DFT results

Li2Mn(SO4)2 (P21/c) was studied in hybrid DFT (HSE06), where its net spin moment equals 0.00 μ_B/atom.

Within r2SCAN+rVV10, silicon monoselenide (Pnma, orthorhombic) is found to have a net spin moment of 0.00 μ_B/atom.

Within DFT (r2SCAN), Ca₄ScV₃O₁₂ (Ia3̄, cubic) is found to have a net spin moment of 0.10 μ_B/atom.

SnNb2O7 (Pnma) was studied in r2SCAN+rVV10, where its net spin moment equals 0.00 μ_B/atom.

Within DFT (r2SCAN), Ta₃Te₅ (C2/m, monoclinic) is found to have a net spin moment of 0.00 μ_B/atom.

Hf₄Mn₃Zn₆ (R3̄m, rhombohedral) was studied in DFT (r2SCAN), where its net spin moment equals 0.49 μ_B/atom.

ilmenite-type silver metaantimonate was studied in r2SCANh, where its net spin moment equals 0.00 μ_B/atom.

CaCu5-type YFe₅ (P6/mmm, hexagonal) was studied in DFT (r2SCAN), where its net spin moment equals 2.02 μ_B/atom.